TiCu₂ (Cmcm) by hybrid DFT (HSE06) => V/N 13.3 Å^3/atom
ErCoC (P42/mmc), -0.8% uniaxial strain along [100] by MACE-MPA-0 (machine-learned potential) => V/N 14.6 Å^3/atom
LiAg2PSe4 (I-4) by PET-MAD-S 1.6 (machine-learned potential) (remark: without LO-TO splitting) => top zone-centre optical mode 396 cm⁻¹
Ga₂Al₄P₅As (P3m1) by GFN1-xTB (tight binding) => Hill-averaged shear modulus GH 33.72 GPa, VRH-averaged elastic modulus E 84.95 GPa, C11 109.9 GPa, C12 37.96 GPa, C13 29.84 GPa, C33 115.1 GPa
GeSi₂O₆ (C222), under biaxial strain of +0.8% in the (001) plane by DFT (PBEsol) => V/N 14.9 Å^3/atom
In₂Al₄As₃P₃ (P3m1) by PET-OMAD-S+D3(BJ) (machine-learned potential) => E_form -0.32 eV atom⁻¹
InGa3Al2N6 (C222), -1% biaxial strain in the (001) plane by DFT (PBEsol) => V/N 11.6 Å^3/atom
TaNbNi (Fmmm) by DFT-LDA => DOS near EF (about ±0.2 eV) 1.106 states/eV per atom
VWCN (P3m1) by PET-MAD-S 1.6 (machine-learned potential) => Hill-averaged shear modulus GH 121.6 GPa, VRH-averaged elastic modulus E 320.3 GPa, C11 419.1 GPa, C12 160.3 GPa, C13 266.1 GPa, C33 437.5 GPa
Ga4Al4Sb5As3 (P3m1), -0.75% biaxial strain in the (11-20) plane by optPBE-vdW => V/N 27.6 Å^3/atom
PdAu2Zn5 (I4/mmm), at 12 GPa by DFT (r2SCAN) => calculated VBM–CBM gap 0.00 eV
CrCo₅Cu₂ (I4/mmm) by DFT (r2SCAN) (remark: doubtful) => V/N 11.2 Å^3/atom